[r²SCAN+rVV10] Sr/Sn co-substituted wurtzite AlN with cation-site fractions of 4.17% Sr and 4.17% Sn, stress-free, one quasi-random Al44Sr2Sn2N48 cell, single domain (remark: not checked against measurements): elastic constant C11 = 363 GPa, elastic constant C12 = 134 GPa, elastic constant C13 = 108 GPa, elastic constant C33 = 345 GPa, elastic constant C44 = 107 GPa
[r²SCAN+rVV10//rev-vdW-DF2] CH3CC adsorbed on Si-terminated Mo5Si3(110) (remark: the same calculation in rev-vdW-DF2 missed its lab check): formation energy (against CH4(g) and H2(g)) = 3.43 eV
[r²SCAN-D4//rev-vdW-DF2] the sublimation 1/4 Zn4(C2H7N2)4(Et)4(s) → ZnC4H12N2(g) (C2H7N2 has SMILES CN(C)[NH-]), molecular crystal, space group P21/c, 4 formula units per primitive cell (remark: the same calculation in rev-vdW-DF2 missed its lab check on differences between like compounds): static sublimation energy (no vibrations) = 174.0 kJ/mol, sublimation enthalpy at 298 K (estimated as the static energy minus 2RT) = 169.0 kJ/mol
[HSE06 + Boltzmann transport with a constant mean free path] C14 MoBe₂ [P6₃/mmc, No. 194], r2SCAN structure (remark: the same calculation in r2SCAN missed its lab check; the mean Hall coefficient's sign depends on the scattering that is assumed): ordinary weak-field Hall coefficient at 295 K (negative if electron-like) (field along a) = 1.43 ×10⁻¹⁰ m³/C, ordinary weak-field Hall coefficient at 295 K (negative if electron-like) (field along c) = 3.01 ×10⁻¹⁰ m³/C, ordinary weak-field Hall coefficient at 295 K (negative if electron-like) (averaged over directions) = 1.96 ×10⁻¹⁰ m³/C
[HSE06] interstitial-type H defect near the boundary of non-crystalline HfO₂ on non-crystalline SiO₂, 4.0 Å into the amorphous SiO2 from interface 2, bonded to 1 O at charge +1, bonded to 1 Si at charge -1, Fermi level at the VBM of amorphous HfO2, against H2 molecules (remark: one site in one model; its depth differs with its charge; not checked against measurements): formation energy (charge +1) = -2.41 eV
[CCSD(T)//ωB97X-D3(BJ)] gas-phase DEA channel Ti(SH)₄ + e⁻ → Ti(SH)₃⁻ + SH (remark: not checked against measurements; a large triples correction): thermochemical threshold energy at 0 K = 1.49 eV
[HSE06-D3(BJ)//r²SCAN+rVV10 with a ωB97M-V cluster correction] Si(001)-(2×1) with SB steps lacking rebonded edge atoms and H passivation away from the reaction site, reaction CH3* + H* → CH4(g) (recombinative desorption) at two neighbouring atoms of a step's edge (Ge-CH3 and Ge-H), 4.73 nm² cell (remark: r2SCAN+rVV10 missed its lab check on barriers; a spin crossing wasn't calculated; a state with two lone dangling bonds may have a lower, spin-polarized form): activation barrier = 2.82 eV
[PBEsol] Bi_4 on clean AlN(101̄0), lowest form found, unreacted with the surface (remark: the same calculation in r2SCAN+rVV10 missed its lab check): binding energy per atom against isolated adatoms (positive if bound) = 0.95 eV, energy to detach one atom as an isolated adatom = 1.48 eV, binding energy per atom against free atoms (positive if bound) = 3.15 eV, energy to split into adsorbed clusters of 2 and 2 atoms = 0.66 eV
[HSE06] alpha-MoTe₂, Ge_Te defect: distance from the Ge atom to its nearest neighbour, Mo (charge 0) = 2.52 Å, displacement of the Ge atom from the lattice site (charge 0) = 0.66 Å
[r²SCAN+rVV10] Zr_N substitutional defect in freestanding single-layer β-ZrNCl (remark: the carrier is lower when delocalised; an unsure charge correction; such values missed their lab check): transition level above valence band (-1/-2) = 3.00 eV, transition level below conduction band (-1/-2) = -0.81 eV, transition level relative to the vacuum level (-1/-2) = -3.94 eV
[HSE06 on r²SCAN+rVV10 geometries] slab model of the orthorhombic Pca21 Hf₀.₅Zr₀.₅O₂ (111) surface (free-standing, 4 cation layers), polar axis c, Hf and Zr in alternate planes, with 1 × (F⁻ added on the positive face and O replaced by F on the negative face) per 45 Å² cell (remark: this method missed its lab check; the k-mesh can miss a band edge): ionisation energy (from the bulk band edge, polarization's positive face) = 8.39 eV, ionisation energy (from the bulk band edge, polarization's negative face) = 7.94 eV
[HSE06 ΔSCF on r²SCAN+rVV10 geometries] zinc-blende ZnS(110), with one H2S for each top Zn, a third of them split into SH and H, surface S atom (bonded to H and Zn, and to Hf of the adsorbate; 0.1 Å below the adsorbate-free surface's top heavy atom) beside the adsorbed product of the step S-H* + Hf(NMe2)4 → S-Hf(NMe2)3* + HNMe2, coverage 0.82 per nm² (remark: its lab check passed, but had no case like this; the surface is metastable, as it has a lower form; the product may have lower forms): core-level S 2p3/2 binding energy (from the vacuum level of the adsorbate-free surface, calibrated to one measured line) = 167.21 eV, core-level S 2p3/2 binding-energy shift (relative to the substrate's own line) = 0.85 eV